Crystal, Space group, System, Functional, Remark, Result
gallium antimonide (GaSb), #216, "Mg substituting for Ga at an intrinsic stacking fault (ISF) on (111), in the q = -1 charge state", HSE06 on r²SCAN geometries, not checked against measurements, "segregation energy (on the site nearest the fault plane, negative if bound, from the side of the polar fault on which the guest's energy is lower) -0.024 eV"
gold (Au), #225, Al substituting for Au at an intrinsic stacking fault (ISF) on (111), r²SCAN (VASP), not checked against measurements, "segregation energy (on the site nearest the fault plane, negative if bound) -0.027 eV"
Cl_Si defect in the topmost plane of the Si-terminated (011) surface of IrSi, -, "lattice constants ordered b < a < c, chlorine displaced from the site upon relaxation", BEEF-vdW on rescaled rev-vdW-DF2 geometries, "the same calculation in rev-vdW-DF2 missed its lab check on pure metals; reference state: a whole plane shifted sideways, so it may depend on the slab's size", "segregation energy (from the like site 4.5 Å deep, negative if this site is favored) -3.12 eV"
zinc telluride (ZnTe), #216, "F substituting for Te at an intrinsic stacking fault (ISF) on (111), in the q = +1 charge state", PBEsol on r²SCAN geometries, not checked against measurements, "segregation energy (on the site nearest the fault plane, negative if bound, from the side of the polar fault on which the guest's energy is lower) 0.000 eV"
ruthenium (Ru), #194, Nb replacing Ru at the peak of the γ-surface path for a 1/3[11̄00] displacement on (0001), PBEsol on r²SCAN geometries, not checked against measurements, "segregation energy (on the site nearest the fault plane, negative if bound) -0.353 eV"
ruthenium aluminide (RuAl), #221, Al vacancy at the unstable stacking fault for [001] slip on (110), r²SCAN, "not checked against measurements; a lower, probably false magnetic state was set aside; the reference site may not be converged; this method probably overstates the magnetism; the straight path's top, though a path that relaxes sideways is lower", "segregation energy (on the site nearest the fault plane, negative if bound) -0.675 eV"
Si, P63/mmc, "Se on Si's site at the I3 (T2) stacking fault on (0001), charge 0", r²SCAN (VASP), not checked against measurements, "segregation energy (on the site nearest the fault plane, negative if bound) 0.108 eV; segregation energy (on the lowest site near the fault, negative if bound) -0.012 eV; change in the fault energy per 1% of sites (estimated for a dilute random solution) 6.3 mJ/m²"
gallium nitride (GaN), #186, "Y substituting for Ga at the I2 intrinsic stacking fault on (0001), in the q = 0 charge state", PBEsol on r²SCAN geometries, not checked against measurements, "segregation energy (on the site nearest the fault plane, negative if bound) 0.153 eV; segregation energy (on the lowest site near the fault, negative if bound) 0.012 eV"
SiC, P63mc, "Te on Si's site at the double Shockley stacking fault (6,2) on (0001), 4H polytype, Zhdanov numbers counted towards the Si face, charge 0", PBEsol on rescaled r²SCAN geometries (VASP), not checked against measurements; the charge may not stay on the guest; a lower structure may be missing, "segregation energy (on the site nearest the fault plane, negative if bound, from the bulk's hexagonal site) -0.719 eV"
substitutional I on the Si site 3.1 Å below the Ni-terminated δ-Ni₂Si(100) surface, -, cell edges b₀ < a₀ < c₀, r²SCAN+rVV10 on rescaled rev-vdW-DF2 geometries, "the same calculation in rev-vdW-DF2 missed its lab check on pure metals; metastable, as a structure with a displaced host atom lies lower; reference state: a host atom moved far off its site", "segregation energy (from the like site 3.5 Å deep, negative if this site is favored) 0.39 eV"
aluminum (Al), #225, Fe substituting for Al at the (111) coherent twin boundary, r²SCAN, not checked against measurements; the reference site may not be converged, "segregation energy (on the site nearest the fault plane, negative if bound) 0.013 eV; segregation energy (on the lowest site near the fault, negative if bound) 0.005 eV"
molybdenum (Mo), #229, Cd substituting for Mo at the (112) coherent twin boundary, PBEsol on r²SCAN geometries, not checked against measurements, "segregation energy (on the site nearest the fault plane, negative if bound) -0.192 eV; segregation energy (on the lowest site near the fault, negative if bound) -0.243 eV"
gallium arsenide (GaAs), #216, "Sn substituting for As at the (111) coherent twin boundary, rotational twin, defect charge q = -1", PBEsol on rescaled r²SCAN geometries (VASP), not checked against measurements; uncertain by about 0.005 eV from the potential step across the fault, "segregation energy (on the site nearest the fault plane, negative if bound, from the side of the polar fault on which the guest's energy is lower) -0.008 eV"
AlN, P63mc, "Fe on Al's site at the inversion domain boundary of the type IDB* on (10-10), charge 0", HSE06 on r²SCAN geometries, not checked against measurements, "segregation energy (on the site nearest the fault plane, negative if bound) -0.019 eV"
nickel monoaluminide (NiAl), #221, "Al substituting for Ni at the (110) antiphase boundary, R = 1/2[11̄1], after in-plane sliding away from the ideal structure", RPBE on r²SCAN geometries, not checked against measurements, "segregation energy (on the site nearest the fault plane, negative if bound) -0.505 eV"
tantalum (Ta), #229, V replacing Ta at the peak of the γ-surface path for a 1/2[11̄1] displacement on (110), r²SCAN, not checked against measurements, "segregation energy (on the site nearest the fault plane, negative if bound) 0.012 eV; segregation energy (on the lowest site near the fault, negative if bound) 0.007 eV; change in the fault energy per 1% of sites (estimated for a dilute random solution) 1.0 mJ/m²"
copper (Cu), #225, Ta substituting for Cu at the (111) coherent twin boundary, RPBE on r²SCAN geometries, not checked against measurements, "segregation energy (on the site nearest the fault plane, negative if bound) 0.044 eV; segregation energy (on the lowest site near the fault, negative if bound) -0.008 eV"
Ir, Fm-3m, Sn on Ir's site at the top of the slip by 1/6[11-2] on (111), RPBE on r²SCAN geometries, not checked against measurements, "segregation energy (on the site nearest the fault plane, negative if bound) -0.309 eV"
Rh, Fm-3m, Si on Rh's site at the coherent twin boundary on (111), PBEsol on r²SCAN geometries, not checked against measurements, "segregation energy (on the site nearest the fault plane, negative if bound) -0.069 eV; segregation energy (on the lowest site near the fault, negative if bound) -0.066 eV"
Sb in place of one Ni atom 0.3 Å below the Ni/Si-terminated NiSi(111) surface, -, "axes b < a < c, Sb relaxes off the site", rev-vdW-DF2, "this method missed its lab check on pure metals; reference state: metastable, as a structure with a displaced host atom lies over 1 eV lower", "segregation energy (from the like site 4.0 Å deep, negative if this site is favored) -3.77 eV"
AlAs, F-43m, "C on As's site at the intrinsic stacking fault on (111), charge -1", r²SCAN, not checked against measurements, "segregation energy (on the site nearest the fault plane, negative if bound, from the side of the polar fault on which the guest's energy is lower) 0.047 eV; segregation energy (on the lowest site near the fault, negative if bound, from the side of the polar fault on which the guest's energy is lower) 0.018 eV"
GaP, F-43m, "Sb on P's site at the antiphase boundary on (110), after sliding sideways from the ideal structure, charge 0", PBEsol on rescaled r²SCAN geometries (VASP), not checked against measurements; the reference site may not be converged, "segregation energy (on the site nearest the fault plane, negative if bound) -0.157 eV"
AlSb, F-43m, "Sc on Al's site at the intrinsic stacking fault on (111), charge 0", HSE06 on r²SCAN geometries (VASP), not checked against measurements, "segregation energy (on the site nearest the fault plane, negative if bound) -0.068 eV"
substitutional B on one Sc site 2.6 Å below the Sc-terminated ScSi(010) surface, -, "axes c < a < b, B relaxes off the site", r²SCAN+rVV10 on rescaled rev-vdW-DF2 geometries, "the same calculation in rev-vdW-DF2 missed its lab check on pure metals; metastable, as a structure with a displaced host atom lies over 1 eV lower; reference state: run without spin, though it may be magnetic", "segregation energy (from the like site 4.8 Å deep, negative if this site is favored) 0.18 eV"
Zr, P63/mmc, Au on Zr's site at the I2 stacking fault on (0001), RPBE on r²SCAN geometries, not checked against measurements, "segregation energy (on the site nearest the fault plane, negative if bound) -0.080 eV; segregation energy (on the lowest site near the fault, negative if bound) -0.165 eV"
cadmium telluride (CdTe), #216, "Br substituting for Te at an intrinsic stacking fault (ISF) on (111), in the q = +1 charge state", HSE06 on r²SCAN geometries, not checked against measurements, "segregation energy (on the site nearest the fault plane, negative if bound, from the side of the polar fault on which the guest's energy is lower) -0.004 eV; segregation energy (on the lowest site near the fault, negative if bound, from the side of the polar fault on which the guest's energy is lower) -0.009 eV"
IrAl, #221, "Cu substituting for Al at the (110) antiphase boundary, R = 1/2[11̄1], after in-plane sliding away from the ideal structure", PBEsol on r²SCAN geometries, not checked against measurements; the reference site may not be converged, "segregation energy (on the site nearest the fault plane, negative if bound) 0.718 eV; segregation energy (on the lowest site near the fault, negative if bound) 0.368 eV"
zinc oxide (ZnO), #186, "O-site Br at the (112̄0) prism-plane stacking fault, R = 1/2[11̄01], q = +1", PBEsol on r²SCAN geometries, not checked against measurements, "segregation energy (on the site nearest the fault plane, negative if bound) -0.397 eV"
one molybdenum atom incorporated on the cobalt sublattice of CoSi at 0.1 Å below the Co/Si-terminated (100) face, -, -, BEEF-vdW on rescaled rev-vdW-DF2 geometries, the same calculation in rev-vdW-DF2 missed its lab check on pure metals, "segregation energy (from the like site 4.3 Å deep, negative if this site is favored) -0.65 eV"
Os, P63/mmc, Hf on Os's site at the I2 stacking fault on (0001), PBEsol on r²SCAN geometries, not checked against measurements, "segregation energy (on the site nearest the fault plane, negative if bound) -0.620 eV"
germanium (Ge), #194, "Sn_Ge at the (0001) I3 (T2) stacking fault, in the q = 0 charge state", HSE06 on r²SCAN geometries (VASP), not checked against measurements, "segregation energy (on the site nearest the fault plane, negative if bound) 0.010 eV"
NbSi₂(101̄2) slab with one Sb atom substituted at the Nb site 0.7 Å below its Si-terminated surface, -, off-site relaxation of Sb, RPBE on rescaled rev-vdW-DF2 geometries, "the same calculation in rev-vdW-DF2 missed its lab check on pure metals; reference state: metastable, as a structure with a displaced host atom lies lower", "segregation energy (from the like site 4.1 Å deep, negative if this site is favored) -3.60 eV"